Formula & Symmetry & Case & Theory & Conduction band minimum below the vacuum level [eV] \\
\hline
diamond-cubic germanium & No. 227 & (1 1 0) surface plane, 6.0 Å thick hydrogen-passivated film & DFT-PBEsol & 3.43 \\